Computed values

CuZnTe2 (P3m1), (11-20) surface, 6.2 Å film | GGA-PBEsol | E_surf 0.44 J/m^2
RuIrPd (P3m1), (11-20) surface, 6.8 Å film | PET-OMAD-S (machine-learned potential) | E_surf 2.71 J/m^2
AgCu9 (P4/m), (101) surface, 12.2 Å film | GGA-PBEsol | E_surf 1.85 J/m^2
MgLa2HfO6 (R-3), (11-20) surface, 11.4 Å film | MS2 (remark: doubtful: it includes the strain energy of another functional's geometry) | E_surf 1.15 J/m^2
Au4Ca5Ge (P4/mmm), (110) face, 7.5 Å film | HSE06 (remark: doubtful: it includes the strain energy of another functional's geometry) | E_surf 0.62 J/m^2
Ag5MgSr (I-4m2), (100) face, 7.2 Å film | MACE-MPA-0 (machine-learned potential) | E_surf 0.72 J/m^2
CuAl (P21/m), (010) face, 11.9 Å film | HSE12 (remark: doubtful: it includes the strain energy of another functional's geometry) | E_surf 1.33 J/m^2
Al3ZnCo2 (P4/mmm), (101) face, 10.9 Å film | PET-OMat-S (machine-learned potential) | E_surf 1.74 J/m^2
Cu6NiPt (C2/m), (010) face, 7.3 Å film | MACE-MPA-0 (machine-learned potential) | E_surf 1.53 J/m^2
NiSrSi2 (R-3m), (10-10) face, 6.7 Å film | GGA-PBEsol | E_surf 1.39 J/m^2
Al2GeSe (I-42d), (110) surface, 6.1 Å film | r2SCAN+rVV10 (remark: doubtful: it includes the strain energy of another functional's geometry) | E_surf 0.89 J/m^2
InCu3 (I4/mmm), (100) face, 5.7 Å film | GGA-PBEsol | E_surf 1.38 J/m^2
Y6BSe3S2 (C2/m), (010) surface, 17.6 Å film | rev-vdW-DF2 (remark: doubtful: it includes the strain energy of another functional's geometry) | E_surf 1.10 J/m^2
ordered Ga0.2Al0.8N (I4/m), (110) face, 4.6 Å film | PET-OMat-S (machine-learned potential) | E_surf 2.31 J/m^2
Mn5V4Nb (P4/mmm), (101) face, 5.6 Å film | HSE06 (remark: doubtful: it includes the strain energy of another functional's geometry) | E_surf 3.77 J/m^2
Y4Au3Zn (P4/mmm), (110) surface, 5.0 Å film | PET-OMat-S (machine-learned potential) | E_surf 0.88 J/m^2
L12 Pt3Sn (Pm-3m), (111) surface, 11.6 Å film | WC (remark: doubtful: it includes the strain energy of another functional's geometry) | E_surf 1.47 J/m^2
BiRuAs (P21/c), (010) face, 12.9 Å film | SevenNet-0 (machine-learned potential) | E_surf 0.73 J/m^2
Pt5Fe (P-62m), (10-10) face, 4.1 Å film | HSE03 (remark: doubtful: it includes the strain energy of another functional's geometry) | E_surf 1.99 J/m^2
Rh4PdGa5 (P4/mmm), (101) surface, 11.6 Å film | mBEEF (remark: doubtful: it includes the strain energy of another functional's geometry) | E_surf 1.87 J/m^2
Ga2Ta3Zr (Fmm2), (110) face, 4.5 Å film | PET-OMAD-S (machine-learned potential) | E_surf 2.05 J/m^2
In4Ag2PdBa (R-3m), (10-10) face, 5.4 Å film | HSEsol (remark: doubtful: it includes the strain energy of another functional's geometry) | E_surf 0.77 J/m^2
Na2CN2 (C2/m), (100) face, 7.1 Å film | sX-LDA (remark: doubtful: it includes the strain energy of another functional's geometry) | E_surf 0.73 J/m^2
CrMgRbBr6 (P312), (11-20) face, 10.0 Å film | PET-OMat-S (machine-learned potential) | E_surf 0.17 J/m^2